1. hydroxylated α-Al2O3(0001), with 15.3 bridging OH per nm², Cl atom (bonded to Ge; accepting 2 H bonds from O; one of 2 alike) of intact adsorbed GeCl2, coverage 0.73 per nm²: r2SCAN ΔSCF on r2SCAN+rVV10 geometries (remark: its lab check passed, but had no case like this) Cl 2p3/2 XPS binding energy referred to the vacuum level of the surface before adsorption and calibrated to a single measured peak 202.77 eV
2. F added to a threefold-coordinated C atom (bonded to three Si) near the interface of SiO2 with the polar surfaces of 4H-SiC, 0.9 Å into the 4H-SiC from interface 2, the C face, (000-1), of 4H-SiC against SiO2: HISS (remark: one site in one model; the site was built around H, so may be tight; a lower structure may be missing; not checked against measurements) passivation reaction energy referenced to F2 molecules, with the Fermi level at midgap of 4H-SiC (negative = exothermic) -2.70 eV, passivation reaction energy (negative if exothermic) from HF, releasing 1/2 H2 (Fermi level at mid-gap of 4H-SiC) 0.34 eV
3. bare C54-TiSi2(001), reaction Ru(tmm)(CO)3 → Ru(tmm)(CO)2* + CO* (Ru(tmm)(CO)3 = tricarbonyl(trimethylenemethane)ruthenium) at a full inhibitor layer of butylphosphonic acid (bound by BuPO3H2 → PC4H10O3* + H*; 3.8 per nm²), less one molecule per cell,, 1.57 nm² cell, gas at 10 Pa: transition-state theory on r2SCAN+rVV10 (remark: not checked against measurements; a surface atom is drawn up, over an unknown barrier; from a constrained structure, not a true saddle; the slab has a lower form; with estimated vibrations) log10(ν / s⁻¹) of the reaction out of the adsorbed state at 250 °C 11.4, log10 k_fwd (k_fwd in s⁻¹, adsorbed reactant) at 250 °C -4.5
4. InGaZnO4 [P2/m], Au migration by the interstitial mechanism, with its cations ordered, path: the lowest for long-range travel along one line, charge +1: r²SCAN (remark: depends on the cell's size; not checked against measurements) barrier height for migration 1.00 eV
5. the fcc Cu(111) / 12 F atoms per nm² / fcc Cu(111) junction, listed from the bottom up, close-packed rows parallel, the two leads aligned: GGA-PBEsol (remark: the same calculation in r2SCAN missed its lab check; an idealized interface) work of separation at the weakest cut 0.69 J/m²
6. amorphous In-Ga oxide (In:Ga = 3:1), O atom (bonded to 3 In; 3.85 Å from the defect) at an O vacancy (charge +2; the missing O was bonded to 4 In and 1 Ga; nearest metals Ga at 2.2 Å, In at 2.2 Å, In at 2.4 Å, In at 2.5 Å and In at 2.6 Å): LAK on r2SCAN geometries (remark: such values missed their lab check; a learned potential made the glass; includes a lasting rearrangement of the glass) ¹⁷O C_Q -3.06 MHz
7. interfacial Th at coincident Ir(111)/w-AlN(000-1) (N-terminated), one solute atom per 0.77 nm², matched at 4:3 surface cells, rotated by 30°, AlN strained by 1% and 1%: RPBE (remark: the same calculation in r2SCAN missed its lab check; an idealized interface, with no sites tried inside the AlN) change in Griffith work of interfacial separation per solute atom (Rice-Wang, negative if embrittling), solute on the iridium fracture surface -2.06 eV
8. gaseous IrOI, name: iodooxoiridium: CCSD(T)//ωB97X-D3(BJ) (remark: not checked against measurements; a ground state's spin is unsure; spin-contaminated; probably a little low, as the bonds to iodine come out too short) vertical electron detachment energy of the anion 2.68 eV
9. single F-for-O substitution in an amorphous oxide with cation composition In:Ga:Zn = 1:4:1, at an O site originally bonded to Ga at 1.82 Å, Ga at 1.83 Å, Zn at 2.02 Å, Fermi level at the conduction band minimum, against ½F2 and ½O2: HISS (remark: a learned potential made the glass; not checked against measurements; one site in one model) energy required to form the defect in charge state +1 0.56 eV
10. planar defect with a translation vector near [0.63 -0.63 0.5] derived from the (1 1 0) anti-phase boundary of shift 1/2[1 -1 1] in RuAl with the CsCl structure: LAK + Landauer transport (remark: the same calculation in r2SCAN missed its lab check on pure metals' clean boundaries; it slid to another displacement vector as it relaxed) area-specific resistance 1.82 fΩ m², electron reflection coefficient R (mean) 71.2 %, conductance per area from the Landauer formula 0.3909 ×10¹⁵ S/m²
11. amorphous SiO2 with 4.1 OH per nm², etch step (*O)SiCl3 + HF(g) → *OH + SiCl3F(g) (HF breaking the last Si-O back bond; once the site has reacted with 2 HCl), at the Si that starts bonded to O at 1.61, Cl at 2.01, Cl at 2.03 and Cl at 2.04 Å, whose 1.61 Å bond breaks, 1.45 nm² cell: r2SCAN+rVV10 (remark: one patch of a glass that a learned potential made; one site of one small amorphous model; the surface is metastable, as it has a lower form) ZPE correction to Ea (adsorbed state → TS) -0.09 eV, ΔZPE (separated reactants → TS) 0.00 eV, zero-point energy term in the adsorption energy of the pre-reaction complex 0.08 eV, ZPE contribution to the overall reaction energy (reactants and products both separated) 0.08 eV
12. β-trisilicon tetranitride, complex formed by N-site O and Si-site Mg, charge +1, spin 1, on the N site with 3 Si at a mean 1.74 Å, about C1 symmetry, nucleus: Si with 4 N at 1.72 to 1.74 Å, 4.11 Å from the atom with the most spin, mean of 2 alike: PBEsol on HSE06 geometries atomic spin population (Voronoi partitioning) 0.003 electrons
13. gas-phase reaction SiH2Br2 + NH3 → SiH2Br(NH2) + HBr: ωB97M(2)//PBE0-D3(BJ) (remark: not checked against measurements; the barrier from the reactants' complex may be much higher) enthalpy of activation at 298 K (one step, relative to separated reactants) 24.4 kJ/mol
14. Al2O3 layer on the (0001) surface of Al0.25Ga0.75N, N atom (bonded to 2 Al at 1.90 to 1.92 Å and 2 Ga at 1.96 to 1.97 Å; 6.1 Å into the Al0.25Ga0.75N from the interface at the N face (000-1) of Al0.25Ga0.75N) in a stack: PBEsol ΔSCF on HSE06 geometries (remark: atoms' shifts narrowly missed their lab check; one small model of the interface; the glass has partly ordered) N 1s core-level shift with respect to the mean binding energy in the Al0.25Ga0.75N interior -0.02 eV, initial-state contribution to the N 1s core-level shift relative to the mean line inside the Al0.25Ga0.75N -0.14 eV, final-state term of ΔEB(N 1s) relative to the mean line in the Al0.25Ga0.75N interior 0.12 eV
15. O–Au pair (neutral atoms, isolated), lowest electronic state found, spin-unrestricted: scalar-relativistic r2SCAN difference between the numbers of majority- and minority-spin electrons at 1.1 Å 1, difference between the numbers of majority- and minority-spin electrons at 1.2 Å 1, difference between the numbers of majority- and minority-spin electrons at 1.3 Å 1, difference between the numbers of majority- and minority-spin electrons at 1.4 Å 1, difference between the numbers of majority- and minority-spin electrons at 1.5 Å 1, difference between the numbers of majority- and minority-spin electrons at 1.6 Å 1
16. gallium mononitride, complex formed by H at an interstitial site and Ga-site Sc, net spin 1 μB at charge 0 and 0 μB at charge -1: r²SCAN (remark: one charge is never the lowest (negative U); the pair isn't bound at some charges; such barriers missed their lab check, and real ones can be far lower) classical barrier to electron trapping by the defect in charge state 0, from configuration-coordinate curves 0.03 eV, nonradiative electron capture barrier in the Marcus approximation, charge state 0 before capture 0.07 eV, Marcus activation energy for hole capture by the defect in charge state -1 0.03 eV
17. reaction NH3* + I* → NH2* + HI* on the Al/Ir-terminated IrAl(110) surface: optB88-vdW//rev-vdW-DF2 (remark: not checked against measurements) energy of reaction with all species adsorbed separately 1.52 eV
18. gas-phase reaction SiI3N(CH3)2 → SiI3NCH3 + CH3: r2SCAN+rVV10//PBE0-D3(BJ) (remark: not checked against measurements; a structure keeps a stray imaginary mode) heat of reaction, ΔH, at 298 K 318.5 kJ/mol
19. initially clean Ru(0001) with 1.3 Cl atoms added per nm², recoil ejection of Cl from the surface, kick along the outward normal to the Cl atom, which has 3 Cl-Ru bonds to the surface and is outermost, 0.76 nm² cell at 0 K, one trajectory after a recoil of 4.048 eV: r2SCAN molecular dynamics PE gain (t = 12.99 fs) 0.77 eV, PE gain (t = 24.35 fs) 1.63 eV, PE gain (t = 40.87 fs) 2.49 eV, PE gain (t = 62 fs) 3.07 eV, PE gain (t = 83.69 fs) 3.33 eV
20. Al-terminated L12 Al3Sc(100) with a flat, clean surface, 134 Å² surface cell: r2SCAN + Boltzmann transport (remark: this method missed its lab check on pure metals) degree of diffuse electron scattering, 1 - p (0 when purely specular) 0.018, slope of film resistivity versus inverse thickness per surface, thick-film limit 0.49 μΩ cm nm, fraction of drift momentum lost in electron scattering, 1 - p, before relaxation (0 if specular) 0.022, dρ/d(1/t) per surface in the thick-film limit for specularity parameter p = 0 26.80 μΩ cm nm
21. HCl-modified H-Si(111) (originally one H on each top Si, 1.7 HCl/nm² added), recoil ejection of SiH2 from the surface, kick along the outward normal to the group SiH2 as a whole, which has 2 Si-Si bonds to the surface and whose Si lies 0.93 Å below the highest atom, 1.15 nm² cell at 0 K, one trajectory after a recoil of 6.658 eV: r2SCAN molecular dynamics force on SiH2 at 8.31 fs (positive back toward the surface) 2.67 eV/Å, force on SiH2 at 17.41 fs (positive back toward the surface) 3.44 eV/Å, force on SiH2 at 27.21 fs (positive back toward the surface) 3.31 eV/Å, force on SiH2 at 41.74 fs (positive back toward the surface) 2.00 eV/Å, force on SiH2 at 64.78 fs (positive back toward the surface) 0.3 eV/Å
22. Fe–Au pair (neutral atoms, isolated), lowest electronic state found: scalar-relativistic r2SCAN ΔE from the lowest to the next-lowest electronic configuration found at R = 0.6 Å 0.13 eV, ΔE from the lowest to the next-lowest electronic configuration found at R = 0.7 Å 0.32 eV, ΔE from the lowest to the next-lowest electronic configuration found at R = 0.8 Å 0.38 eV, ΔE from the lowest to the next-lowest electronic configuration found at R = 0.9 Å 0.52 eV, ΔE from the lowest to the next-lowest electronic configuration found at R = 1 Å 0.78 eV, ΔE from the lowest to the next-lowest electronic configuration found at R = 1.1 Å 0.93 eV
23. aqueous species In(C5H10NO2S)(H2O)4²⁺, pentagonal bipyramidal, singlet, ligand bound by 1 amine N, 1 carboxyl O and 1 thioether S; ligand, in any protonation state: L-methioninate: ωB97M-V/SMD//B3LYP-D4 with 12 explicit outer waters summed IAO partial charge of the outer waters 0.54 e
24. gaseous MnO2, name: manganese dioxide: ωB97X-D3(BJ) zero-point vibrational energy 0.142 eV
25. the reaction CH3CH2OH* + N(CH3)2* → HN(CH3)2* + CH3CH2O* on Mo(110): harmonic transition-state theory on optB88-vdW//rev-vdW-DF2 (remark: the same calculation in rev-vdW-DF2 missed its lab check on barriers) common logarithm of the rate constant of the forward reaction in s⁻¹ per site, at 200 °C and unit coverages 8.2, common logarithm of the rate constant of the forward reaction in s⁻¹ per site, at 300 °C and unit coverages 8.9, common logarithm of the rate constant of the forward reaction in s⁻¹ per site, at 400 °C and unit coverages 9.5, log₁₀(k_−1/s⁻¹), reverse step, per site with θ = 1 for each reacting adsorbate, T = 300 °C 1.6
26. otherwise clean Si(001) 2×1 surface with one Sb atom in the nearest equivalent outermost-layer site not bonded to the site, reaction Cl* + H* → HCl(g) (recombinative desorption) at the two atoms of one dimer (Si-Cl and Si-H), 2.36 nm² cell: HSE06-D3(BJ)//r2SCAN+rVV10 (remark: not checked against measurements) ΔE_rxn (separated products) 2.92 eV, reaction energy to the adsorbed products, before desorption 2.57 eV, product desorption energy 0.35 eV
27. cluster of 4 Mg atoms on W(110), unreacted with the surface: r2SCAN+rVV10 (remark: this method missed its lab check) energy of the heaped or upright form less the flat-lying form 1.70 eV
28. gaseous AlOI⁺, doublet, cation of: iodooxoaluminium: ωB97X-D3(BJ) zero-point vibrational energy 0.097 eV
29. monoclinic HfO2 [P21/c], Au on Hf's site, charge +2, spin 1/2, about C1 symmetry, nucleus: O with 3 Hf at 2.06 to 2.11 Å, 2.59 Å from the atom with the most spin: HSE principal component of A(¹⁷O) with the smallest absolute value 2.70 MHz, principal component of A(¹⁷O) with the second-largest magnitude 3.07 MHz, oxygen-17 hyperfine interaction tensor eigenvalue farthest from zero -46.4 MHz, core-polarization contribution to the ¹⁷O isotropic hyperfine coupling constant 13.9 MHz
30. α-quartz GeO2 [P3121], P on O's site: G₀W₀@r2SCAN + r2SCAN relaxation energies (remark: the host's gap may be too narrow; not converged with the cell's size; not checked against measurements) (0/1−) acceptor level above the valence band 4.91 eV
31. amorphous indium-gallium oxide (1:1 In:Ga), In atom (bonded to 5 O; 2.32 Å from the defect) at an O vacancy (charge +2; the missing O was bonded to 3 In; nearest metals In at 1.9 Å, In at 2.3 Å, In at 2.4 Å, In at 3.1 Å and Ga at 3.2 Å): r²SCAN (remark: not checked against measurements; a learned potential made the glass; without the cell's charged background, about 0.2 eV higher per unit of positive charge; with the core hole its sign may differ) initial-state In 1s core-level shift (CLS) from the mean In binding energy in the defect-free film -0.07 eV, In 1s binding energy shift in the initial-state approximation, relative to the same atom without the defect 0.13 eV
32. hydroxylated monoclinic ZrO2(001), with 7.5 bridging OH per nm², surface O atom (bonded to H and 2 Zr; level with the surface's top heavy atom; one of 4 alike): r2SCAN+rVV10 bonded O–H distance 0.96 Å, d_min(O–Zr) 2.16 Å, length of the longest oxygen–zirconium bond 2.22 Å